GGA-PBEsol run on Ir_3/m-HfO2(-111) (clean surface), unreacted with the surface (remark: the same calculation in r2SCAN+rVV10 missed its lab check; rests on an intact structure that is metastable against reacting with the surface) finished: energy of the heaped or upright form less the flat-lying form = -0.84 eV
GGA-PBEsol run on a 6-atom Ru cluster on monolayer WSe2, unreacted with the surface (remark: the same calculation in r2SCAN+rVV10 missed its lab check; its magnetic state differs between methods) finished: energy of the heaped or upright form less the flat-lying form = -2.00 eV
r2SCAN+rVV10 run on a 6-atom Ag cluster on α-cristobalite SiO2(101) with 4.9 F per nm², unreacted with the surface (remark: this method missed its lab check) finished: energy of the heaped or upright form less the flat-lying form = 0.16 eV
r2SCAN+rVV10 run on In 3-atom cluster supported on TiN(111) with a complete O layer occupying the next layer of N sites, unreacted with the surface (remark: this method missed its lab check; an idealized termination) finished: energy of the heaped or upright form less the flat-lying form = 1.22 eV
rev-vdW-DF2 run on W5 cluster adsorbed on clean alpha-Al2O3(0001), unreacted with the surface (remark: the same calculation in r2SCAN+rVV10 missed its lab check; the flat form isn't level) finished: energy of the heaped or upright form less the flat-lying form = -0.78 eV
GGA-PBEsol run on a 6-atom Ag cluster on Ru(0001), with a full layer of H in fcc hollows, unreacted with the surface (remark: the same calculation in r2SCAN+rVV10 missed its lab check) finished: energy of the heaped or upright form less the flat-lying form = -0.15 eV
RPBE run on 4-atom Au cluster on bare β-Mo2N(001), unreacted with the surface (remark: the same calculation in r2SCAN+rVV10 missed its lab check) finished: energy of the heaped or upright form less the flat-lying form = 1.03 eV
RPBE run on adsorbed Pd cluster of size n = 4 on W(110), unreacted with the surface (remark: the same calculation in r2SCAN+rVV10 missed its lab check) finished: energy of the heaped or upright form less the flat-lying form = 1.98 eV
GGA-PBEsol run on 4-atom silver cluster supported on monolayer HfS2 in the 1T phase, unreacted with the surface (remark: the same calculation in r2SCAN+rVV10 missed its lab check) finished: energy of the heaped or upright form less the flat-lying form = -0.75 eV
r2SCAN+rVV10 run on adsorbed In cluster of size n = 4 on Mo(110), unreacted with the surface (remark: this method missed its lab check; a larger cell may hold a lower, longer shape) finished: energy of the heaped or upright form less the flat-lying form = 1.21 eV
r2SCAN+rVV10 run on adsorbed Ti cluster of size n = 4 on Cu(100), unreacted with the surface (remark: this method missed its lab check; its magnetic state differs between methods) finished: energy of the heaped or upright form less the flat-lying form = 1.44 eV
GGA-PBEsol run on W_2 on β-Si3N4(10-10) (4.5 NH2 nm⁻² and 4.5 NH nm⁻²), unreacted with the surface (remark: the same calculation in r2SCAN+rVV10 missed its lab check; may include a change of the surface itself) finished: energy of the heaped or upright form less the flat-lying form = -0.36 eV
GGA-PBEsol run on Ir_5 on graphene, unreacted with the surface (remark: the same calculation in r2SCAN+rVV10 missed its lab check; the flat form isn't level) finished: energy of the heaped or upright form less the flat-lying form = -1.13 eV
GGA-PBEsol run on 5-atom Al cluster on bare distorted cubic TaN(100), unreacted with the surface (remark: the same calculation in r2SCAN+rVV10 missed its lab check; a larger cell may hold a lower, longer shape; a soft, vacancy-free slab, unlike the real crystal) finished: energy of the heaped or upright form less the flat-lying form = 0.14 eV
rev-vdW-DF2 run on Ir4 cluster on freestanding monolayer MoS2 with one in 16 top S atoms missing, unreacted with the surface (remark: the same calculation in r2SCAN+rVV10 missed its lab check) finished: energy of the heaped or upright form less the flat-lying form = -1.69 eV
HSE06+D3(BJ)//r2SCAN+rVV10 run on Co_6 cluster on the clean MgO(100) surface, unreacted with the surface (remark: the same calculation in r2SCAN+rVV10 missed its lab check; the flat form isn't level) finished: energy of the heaped or upright form less the flat-lying form = -1.04 eV
r2SCAN+rVV10 run on Au_3 cluster on the clean GaAs(110) surface, unreacted with the surface (remark: this method missed its lab check) finished: energy of the heaped or upright form less the flat-lying form = 1.57 eV
RPBE run on Ru_4 cluster on the clean NiAl(110) surface, unreacted with the surface (remark: the same calculation in r2SCAN+rVV10 missed its lab check; its magnetic state differs between methods) finished: energy of the heaped or upright form less the flat-lying form = 1.79 eV
r2SCAN+rVV10 run on 4-atom molybdenum cluster supported on monolayer PtSe2 in the 1T phase, unreacted with the surface (remark: this method missed its lab check; rests on an intact structure that is metastable against reacting with the surface; the heaped form may be barely stable, or a saddle; the flat form isn't level) finished: energy of the heaped or upright form less the flat-lying form = -0.19 eV
GGA-PBEsol run on a 4-atom Ni cluster on Si(111), with one CH3 on each top Si atom, unreacted with the surface (remark: the same calculation in r2SCAN+rVV10 missed its lab check; may include a change of the surface itself; an atom lies within the surface; the flat form isn't level) finished: energy of the heaped or upright form less the flat-lying form = 0.46 eV
r2SCAN+rVV10 run on Ni_2 on one layer of hexagonal BN (h-BN), unreacted with the surface (remark: this method missed its lab check) finished: energy of the heaped or upright form less the flat-lying form = -0.19 eV
RPBE run on Rh_5 cluster on the clean TaC(100) surface, unreacted with the surface (remark: the same calculation in r2SCAN+rVV10 missed its lab check; a larger cell may hold a lower, longer shape) finished: energy of the heaped or upright form less the flat-lying form = 0.03 eV
GGA-PBEsol run on Ag_6 cluster on the clean TiC(100) surface, unreacted with the surface (remark: the same calculation in r2SCAN+rVV10 missed its lab check) finished: energy of the heaped or upright form less the flat-lying form = -0.19 eV
GGA-PBEsol run on Sn_3 cluster on the clean GaN(10-10) surface, unreacted with the surface (remark: the same calculation in r2SCAN+rVV10 missed its lab check) finished: energy of the heaped or upright form less the flat-lying form = 1.25 eV
rev-vdW-DF2 run on tantalum cluster (n = 2) on a monolayer WS2 support, unreacted with the surface (remark: the same calculation in r2SCAN+rVV10 missed its lab check; a much lower form may have been missed; rests on an intact structure that is metastable against reacting with the surface; the heaped form may be barely stable, or a saddle) finished: energy of the heaped or upright form less the flat-lying form = 1.15 eV
RPBE run on adsorbed Ag cluster of size n = 4 on Ti(0001), unreacted with the surface (remark: the same calculation in r2SCAN+rVV10 missed its lab check; a larger cell may hold a lower, longer shape; the slab's magnetism may be an artefact) finished: energy of the heaped or upright form less the flat-lying form = 1.01 eV
RPBE run on a 3-atom Ni cluster on bare WC(0001), ending in W, unreacted with the surface (remark: the same calculation in r2SCAN+rVV10 missed its lab check) finished: energy of the heaped or upright form less the flat-lying form = 2.19 eV
rev-vdW-DF2 run on Mo_3 cluster on the clean AlN(10-10) surface, unreacted with the surface (remark: the same calculation in r2SCAN+rVV10 missed its lab check) finished: energy of the heaped or upright form less the flat-lying form = 1.23 eV